Calculations on As2BaMn2 [No. 139] ((001)-plane biaxial strain: -0.5%) with DFT (PBEsol) (remark: doubtful) yield a density of states within about 0.2 eV of the Fermi energy of 0.224 states/eV per atom.

Calculations on PbSi2CGe2 [Imm2] with SevenNet-l3i5 (machine-learned potential) yield a bulk elastic modulus of 63 GPa.

With DFT (PBE), we obtain for Mn [No. 229] (remark: not the ground state) a stiffness matrix element C12 of 239.3 GPa, a stiffness matrix element C44 of 143.8 GPa, a maximum site-projected spin moment of 0.846 μ_B and a Hill-averaged Poisson ratio of 0.397. As measured, Mn (α (A12), I-43m) has an ordered moment of 0.5 μB (for Mn, 24g1 site). As measured, Mn (α, complex cubic, I-43m) has a Poisson's ratio of 0.24.

With revPBE, we obtain for Ba3HfO9Zr2 [No. 65] (remark: doubtful: it includes the strain energy of another functional's geometry) a heat of formation of -3.12 eV atom⁻¹.

Calculations on HfNa2O4Zn [No. 12] (shear strain of +3.6% between the [010] and [100] directions) with DFT (r2SCAN) yield a theoretical band gap of 3.60 eV.

Calculations on H2NaO3PTe [No. 8] with MACE-MPA-0 (machine-learned potential) (remark: doubtful: it relaxed to a cell whose proportions differ from the given one's by over 8%) yield a softest optical mode frequency at q = 0 (negative if unstable) of 67.93 cm-1.

Calculations on S8TaZr3 [No. 10] with SCAN (remark: doubtful: it includes the strain energy of another functional's geometry) yield a heat of formation of -1.61 eV atom⁻¹.

Calculations on Cu2Ta [No. 227] with DFT (PBEsol) yield a density of states within about 0.2 eV of the Fermi energy of 1.810 states/eV per atom.